DFT results

At the r²SCAN+rVV10 level, one CH4 molecule in glassy SiO2 (saddle point at a single cell's diffusion bottleneck, in an Si9O9 ring, centered 2.05 Å from the closest atom of the guest-free glass, closest contact d(H–O) = 1.96 Å) (remark: a learned potential made the glass) shows a 13th highest harmonic frequency of the guest (host atoms fixed) of 270 cm^-1 and a 14th highest harmonic frequency of the guest (host atoms fixed) of 170 cm^-1. According to r²SCAN-D4//PBE0-D3(BJ), the gas-phase reaction Al(N(CH3)2)2(iPr-amd) → Al(CH3CH(CH3)NC(CH2)NCH(CH3)CH3)(N(CH3)2) + HN(CH3)2 (iPr-amd: N,N'-diisopropylacetamidinate) (remark: the same calculation in ωB97M-V missed its lab check on main-group barriers; the saddle lies below the separated products) has a ΔH‡(298 K), single step of 157.5 kJ/mol. At the r²SCAN+rVV10 with PBEsol's Born charges and ε∞ level, La/Al co-doped SrTiO3 perovskite (1 La replacing Sr and 1 Al replacing Ti per 4 f.u.) (+2% biaxially strained (001) film, most favorable arrangement found, P1 structure, a ≤ b in the pseudocubic setting, single-domain fixed-strain response at 0 K) (remark: this method missed its lab check; functionals disagree on how polar it is; for one orientation of the dopants; the cell is polar, so this may be a frozen ferroelectric's response; omits the quantum motion that keeps real SrTiO3 non-polar) shows an average total (electronic + ionic) dielectric constant of 141, an out-of-plane static dielectric constant of 51.5, a static κ along the a axis of 146, a static permittivity in the b direction of 227 and a static permittivity parallel to the c axis of 51.5. At the r²SCAN+rVV10 level, C2H2 on Ru(0001)-(1×1)-H with H in fcc hollow sites (molecular adsorption, coverage 0.99 nm⁻²) (remark: not checked against measurements; at best metastable, as a reacted form is lower in r2SCAN+rVV10; a bond of the surface opens) shows an adsorbate binding energy Eb (more negative = stronger binding) of -1.58 eV. At the ωB97X-D3(BJ) level, gaseous WF5(OtBu)⁺ (doublet, cation of: (tert-butoxo)pentafluorotungsten) (remark: the ion is at best metastable) shows a shortest central atom–ligand distance d(W–F) of 1.802 Å, a largest W–F separation between centre and ligand of 1.843 Å, an interatomic distance d(W-O) of 1.966 Å, a smallest F–W–F bond angle of 89 deg, a largest F–W–F bond angle of 175 deg and a smallest F–W–O bond angle of 86 deg. According to r²SCAN+rVV10, a vacuum-separated Hf0.5Zr0.5O2 (111) slab containing 5 cation planes and constructed from the non-centrosymmetric orthorhombic structure (space group Pca2_1) (spontaneous polarization along c, Hf and Zr on alternating atomic planes, substitutional NH on O sites at 2 per 45 Å² of each surface) (remark: not checked against measurements) has a cation layer 1–2 spacing change vs. bulk (layer 1 at the positive polar face) of 0.2 %, a cation layer 2–3 spacing change vs. bulk (layer 1 at the positive polar face) of 0.6 %, a cation layer 3–4 spacing change vs. bulk (layer 1 at the positive polar face) of 0.6 % and a cation layer 4–5 spacing change vs. bulk (layer 1 at the positive polar face) of -1.8 %. According to RPBE on rescaled rev-vdW-DF2 geometries, subsurface interstitial O in stepped Ir(211) (adsorbate density 9.6 O nm⁻² (7/cell), lowest-energy subsurface position of the weakest-bound atom for depths down to 2.15 Å, remaining adsorbates on the surface) (remark: the same calculation in rev-vdW-DF2 missed its lab check on pure metals; metastable, as a structure with another adatom moved lies lower) has an energy relative to adsorbed O of 1.87 eV. At the PBE0-D3(BJ) level, the gas-phase reaction Sr(MeCp)2 → Sr(MeCp) + MeCp (remark: not checked against measurements) shows a BDE at 298 K of 348.0 kJ/mol and an entropy change of the reaction at 298 K and 1 bar of 189 J/(mol K). According to HSE06-D3//r²SCAN+rVV10, TiCp(OMe)3 adsorbed on hydroxylated α-Al2O3(0001), with 15.3 bridging OH per nm² (coverage 0.73 per nm², intact) (remark: not checked against measurements) has an adsorbate binding energy Eb (more negative = stronger binding) of -1.14 eV. According to scalar-relativistic LDA, an isolated pair of neutral Ti and Rb atoms (lowest electronic state found, relative to the separate atoms) (remark: not checked against measurements) has an interaction energy at a separation of 1.2 Å of 56.38 eV, an interaction energy at a separation of 1.3 Å of 37.83 eV, an interaction energy at a separation of 1.4 Å of 25.23 eV, an interaction energy at a separation of 1.5 Å of 16.70 eV, an interaction energy at a separation of 1.6 Å of 10.92 eV and an interaction energy at a separation of 1.8 Å of 4.371 eV. At the r²SCAN-D4//ωB97X-D3(BJ) level, the gas-phase dissociative ionization e⁻ + BF3(PMe3) → BF3⁺ + PMe3 + 2 e⁻ (remark: not checked against measurements) shows a thermochemical threshold Eth(0 K) of 15.58 eV. At the scalar-relativistic ωB97M-V level, the isolated neutral Si–Br diatomic system (CM-frame energies, classical scattering off the repulsive wall of the lowest electronic state found) (remark: not checked against measurements) shows a momentum-transfer cross section at 100 eV of 3.65 Å², a momentum-transfer cross section at 300 eV of 2.05 Å², a momentum-transfer cross section at 1000 eV of 1.02 Å² and a momentum-transfer cross section at 3000 eV of 0.469 Å². According to transition-state theory on r²SCAN+rVV10, MoCl5 adsorbed on a full inhibitor layer of acetylacetone (enol) (bound by Hacac + OH* → C5H7O2* + H2O; 3.0 per nm²) on hydroxylated monoclinic ZrO2(-111), with 4.5 bridging OH per nm² (1.33 nm² cell) (remark: not checked against measurements; the adsorbed precursor is ionized, so this holds only at about one per cell; with estimated vibrations) has an activation energy of non-dissociative desorption at 400 °C (Arrhenius) of 0.57 eV, a lg(A/s⁻¹) for desorption of the undissociated molecule, T = 400 °C of 16.5, a log10 of the first-order rate constant for molecular desorption in s⁻¹ at 250 °C of 11.1, a log10 of the first-order rate constant for molecular desorption in s⁻¹ at 400 °C of 12.3 and a log10 of the first-order rate constant for molecular desorption in s⁻¹ at 550 °C of 13.1. At the B2GP-PLYP-D3(BJ)//ωB97X-D3(BJ) level, the gas-phase dissociative electron attachment e⁻ + WF6(NMe3) → WF6⁻ + NMe3 (remark: not checked against measurements) shows a thermochemical threshold Eth(0 K) of -2.50 eV. At the RPA+rSE@PBEsol//r²SCAN+rVV10 level, clean beta-phase Ga2O3(010) substrate after NH3 adsorption (molecular adsorption, coverage 0.73 nm⁻²) (remark: the surface is metastable, as it has a lower form) shows an adsorbate binding energy Eb (more negative = stronger binding) of -1.90 eV. According to HSE06 hybrid DFT, Y_Nb in B-Nb2O5 (remark: a further charge may be stable) has an upper limit of the stable charge-state range of 0.00 e and a minimum stable charge q_min of -2 e.